Simulation summary

compound, case, theory, remark, imaginary frequency ωi of the unstable mode in an otherwise rigid glass [cm-1], distance between the attacked Ge and the leaving S [Å], distance between the attacked Ge and the N of the molecule [Å], distance of the transferred hydrogen atom from the molecule's nitrogen atom [Å], distance between the leaving S and the transferred H [Å]
amorphous GeS2, "reaction Ge-S + NH3 → Ge-NH2 + H-S of one molecule with one Ge-S bond, at one 2.21 Å bond picked as typical, with the attacked Ge bonded to 4 S, and the leaving S to 2 Ge at an angle of 99° to the bond, at the transition state", r²SCAN+rVV10, a learned potential made the glass, 716, 2.44, 1.96, 1.65, 1.46